DFT results

Calculations on SrAg2Ge2 (I4/mmm) with phonons alone in PBEsol, at 300 K yield an electronic mean free path ℓ at T = 300 K of 12.7 nm. Calculations on PdPtCu$_2$ (P-6m2, No. 187) with phonons alone in PBEsol, at 300 K yield an electronic mean free path ℓ at T = 300 K of 26.3 nm. With phonons alone in PBEsol, at 300 K, we obtain for SrGa$_2$Al$_2$ (I4/mmm, No. 139) an electronic mean free path ℓ at T = 300 K of 10.2 nm. With phonons alone in PBEsol, at 300 K, we obtain for LiAu$_2$ (Immm, No. 71) an electronic mean free path ℓ at T = 300 K of 22.8 nm. With phonons alone in PBEsol, at 300 K, we obtain for Mg$_6$PdCd$_2$ (P-62m, No. 189) an electronic mean free path ℓ at T = 300 K of 17.5 nm. With phonons alone in PBEsol, at 300 K, we obtain for Cu2GeTe3 (Imm2) an electronic mean free path ℓ at T = 300 K of 12.9 nm. Calculations on LiRe2Rh3 (P-6m2) with phonons alone in PBEsol, at 300 K yield an electronic mean free path ℓ at T = 300 K of 4.9 nm. With phonons alone in r²SCAN, at 300 K, we obtain for MgPt (P4/mmm, No. 123) an electronic mean free path ℓ at T = 300 K of 50.1 nm. With phonons alone in PBEsol, at 300 K, we obtain for RbPd$_2$As$_2$ (C2/m, No. 12) an electronic mean free path ℓ at T = 300 K of 6.3 nm. Calculations on KIr$_2$As$_2$ (I4/mmm, No. 139) with phonons alone in PBEsol, at 300 K yield an electronic mean free path ℓ at T = 300 K of 8.3 nm. With phonons alone in PBEsol, at 300 K, we obtain for Sc$_2$InH$_2$ (I4/mmm, No. 139) an electronic mean free path ℓ at T = 300 K of 10.1 nm. Calculations on YbNiAl$_4$ (Cmcm, No. 63) with phonons alone in PBEsol, at 300 K yield an electronic mean free path ℓ at T = 300 K of 17.1 nm. Calculations on LaMg$_2$Si$_2$ (P4/mmm, No. 123) with phonons alone in PBEsol, at 300 K yield an electronic mean free path ℓ at T = 300 K of 12.7 nm. Calculations on CrB-type YSi (Cmcm) with phonons alone in PBEsol, at 300 K yield an electronic mean free path ℓ at T = 300 K of 8.3 nm. With phonons alone in r²SCAN, at 300 K, we obtain for Zr$_2$SnN (P6$_3$/mmc, No. 194) an electronic mean free path ℓ at T = 300 K of 6.4 nm. With phonons alone in PBEsol, at 300 K, we obtain for Th2CuSi3 (P-6m2) an electronic mean free path ℓ at T = 300 K of 11.8 nm. Calculations on Zr$_2$N (I4$_1$/amd, No. 141) with phonons alone in PBEsol, at 300 K yield an electronic mean free path ℓ at T = 300 K of 6.7 nm. Calculations on SrCu$_2$Ge$_2$ (I4/mmm, No. 139) with phonons alone in PBEsol, at 300 K yield an electronic mean free path ℓ at T = 300 K of 12.0 nm. Calculations on LaScCd$_2$In$_2$ (P3m1, No. 156) with phonons alone in PBEsol, at 300 K yield an electronic mean free path ℓ at T = 300 K of 15.2 nm. With phonons alone in r²SCAN, at 300 K, we obtain for fluorite-type PtAl2 (Fm-3m) an electronic mean free path ℓ at T = 300 K of 13.2 nm. With phonons alone in PBEsol, at 300 K, we obtain for Hf2ZrN (P63/mmc) an electronic mean free path ℓ at T = 300 K of 1.4 nm. With phonons alone in PBEsol, at 300 K, we obtain for Mg$_2$Rh (I4/mmm, No. 139) an electronic mean free path ℓ at T = 300 K of 21.4 nm. With phonons alone in PBEsol, at 300 K, we obtain for NaSnTa$_2$S$_4$ (P3m1, No. 156) an electronic mean free path ℓ at T = 300 K of 7.9 nm. Calculations on NaCl-type ScBi with phonons alone in PBEsol, at 300 K yield an electronic mean free path ℓ at T = 300 K of 23.7 nm. With phonons alone in r²SCAN, at 300 K, we obtain for PdRhO2 (R-3m) an electronic mean free path ℓ at T = 300 K of 19.4 nm. With phonons alone in PBEsol, at 300 K, we obtain for CaZn$_2$Ga$_2$ (I4/mmm, No. 139) an electronic mean free path ℓ at T = 300 K of 10.3 nm. With phonons alone in PBEsol, at 300 K, we obtain for MgOsSi (P4/nmm, No. 129) an electronic mean free path ℓ at T = 300 K of 9.4 nm. Calculations on CaYS$_2$ (R-3m, No. 166) with phonons alone in PBEsol, at 300 K yield an electronic mean free path ℓ at T = 300 K of 8.5 nm. Calculations on NaAu$_4$Cd$_2$ (I4/mmm, No. 139) with phonons alone in PBEsol, at 300 K yield an electronic mean free path ℓ at T = 300 K of 21.1 nm. With phonons alone in PBEsol, at 300 K, we obtain for Y$_3$InO (Pm-3m, No. 221) an electronic mean free path ℓ at T = 300 K of 7.0 nm. Calculations on Y$_2$NH$_2$ (P-3m1, No. 164) with phonons alone in PBEsol, at 300 K yield an electronic mean free path ℓ at T = 300 K of 7.5 nm. With phonons alone in PBEsol, at 300 K, we obtain for shandite-type Rh$_3$In$_2$S$_2$ an electronic mean free path ℓ at T = 300 K of 3.6 nm.